A Zn atom (neighbours O at 1.93, 1.99, 2.02 and 2.04 Å; H at 1.67 Å; nearest metal In at 2.95 Å; 1.67 Å from the defect) at interstitial H (charge 0; as H on metal; nearest metals Zn at 1.7 Å, In at 1.9 Å, Ga at 2.8 Å, Zn at 2.8 Å and In at 2.9 Å) in am-InGaZnO4 was studied in LAK on r2SCAN geometries (remark: a learned potential made the glass; the structure isn't a minimum in HSE06; this form is never the stable one in HSE06), where its atomic s spin population ρ_s in the PAW sphere equals -0.008 electrons, its p-electron spin moment of the atom within its PAW sphere equals -0.012 electrons and its d spin density integrated over the atom's PAW sphere equals 0.101 electrons.